DFT results

Compound	Symmetry	System	Theory	Remark	Isotropic ¹⁷⁷Hf hyperfine coupling a [MHz]	Axial ¹⁷⁷Hf hyperfine coupling b (A∥ = a + 2b) [MHz]
hafnium oxide	#29	oxygen–hafnium divacancy, charge -1, spin 1/2, on the O site with 3 Hf at a mean 2.10 Å, about C1 symmetry, nucleus: Hf with 7 O at 2.08 to 2.23 Å, 2.08 Å from the atom with the most spin	hybrid DFT (HSE06)	this charge is never the stable one; the electron may be partly the host's own; the isotropic part lacks core polarization	-17.2	-0.88